Simulation summary

alpha-scandium oxyhydroxide | hybrid DFT (HSE06) | calculated VBM–CBM gap 6.54 eV
orthorhombic GaCu2NdSr2O7 in Ima2, orthorhombic | hybrid DFT (HSE06) (remark: 4f levels left out) | calculated VBM–CBM gap 2.70 eV
Li2BaGeTe4 in I-42m | r2SCAN+rVV10 | calculated VBM–CBM gap 0.45 eV
trigonal PtNaCsCl6 in P312, trigonal | hybrid DFT (HSE06) | calculated VBM–CBM gap 3.65 eV
monoclinic Sb2P5O16 in Pc, monoclinic | hybrid DFT (HSE06) | calculated VBM–CBM gap 1.41 eV
monoclinic GeO2 (germanium dioxide) in C2, monoclinic | hybrid DFT (HSE06) | calculated VBM–CBM gap 5.38 eV [experiment: GeO2 (rutile, P42/mnm): band gap 4.68 eV]
Tl2CdGeTe4 in I-42m | hybrid DFT (HSE06) | calculated VBM–CBM gap 0.71 eV
rhombohedral In3CaNa3Cl8 in R-3m, rhombohedral | hybrid DFT (HSE06) | calculated VBM–CBM gap 3.10 eV